First-principles data

| compound | symmetry | case | experiment | method | remark | result |
|---|---|---|---|---|---|---|
| Zn3CdCl8 | R-3m | neutral Cl vacancy (next to 1 Cd and 2 Zn), 24-atom cell, from the pure elements | - | r2SCAN | doubtful: it includes the strain energy of another functional's geometry | E_form 3.42 eV |
| ordered Si0.5Ge0.25Sn0.25 | R3m | (11-20) slab, 4.1 Å film, hydrogen-capped | - | r2SCAN | - | z_max − z_min of the non-H nuclei in the slab 2.132 Å; smallest separation between two non-hydrogen atoms 2.385 Å |
| bcc In | - | - | - | SCAN | - | N(E) within ~0.2 eV of EF 0.448 states/eV per atom; Fermi-surface average of vF 15.70 10⁵ m/s |
| InAlN2 | P3m1 | (11-20) surface, 8.3 Å film | - | PBEsol | - | mean nearest-neighbor separation 1.919 Å; film thickness (nucleus to nucleus) 7.005 Å; shortest interatomic distance 1.810 Å |
| ZrSeTe | P3m1 | nanosheet, 1 layer | - | PBE | - | workfunction 4.93 eV |
| hexagonal GaTe | P63/mmc | nanosheet, 3 layers | GaTe (C2/m): ionisation energy = 4.95 eV | LDA | - | VBM depth below vacuum 4.84 eV |
| CsI3 | Pnma | (001) slab, 5.2 Å film | - | PBE | - | E_vac − E_CBM 4.00 eV |
| VAlC2 | P63mc | - | - | PBEsol | - | atomic volume 11.5 Å³/atom |
| tetragonal Ta5Si3 | - | - | - | LDA | - | N(E) within ~0.4 eV of EF 0.369 states/eV per atom |
| GeSiN2O | P21 | (100) surface, 19.2 Å film | - | MACE-MPA-0 (machine-learned potential) | - | E_surf 1.59 J/m2 |
| ordered Mg0.5Zn0.5Se | R3m | (11-20) slab, 8.2 Å film | - | PBEsol+D3(BJ) | - | E_vac − E_CBM 3.72 eV |
| beta-Ga2O3 | - | (100) slab, 11.9 Å film | - | PBE | doubtful: it includes the strain energy of another functional's geometry | E_surf 0.42 J/m2 |
| FeTa2O6 | P42/mnm | - | a = 4.754, c = 9.228 Å (tapiolite (trirutile)), density = 7.9 g/cm³ (tapiolite, 298 K) | PBEsol | - | lattice constant a 4.779 Å; cell length c 9.020 Å; crystal density 8.282 g/cc; mean nearest-neighbor separation 1.992 Å; shortest interatomic distance 1.970 Å |
| ordered AlP0.6As0.4 | Imm2 | (100) slab, 7.9 Å film | - | PBEsol | - | calculated lowest direct bandgap 1.282 eV |
| WP | P-6m2 | (11-20) slab, 8.0 Å film | - | PBEsol | - | E_surf 2.67 J/m2 |
| LaYO3 | P21/m | (010) surface, 3.7 Å film | - | MACE-MPA-0 (machine-learned potential) | - | E_surf 0.95 J/m2 |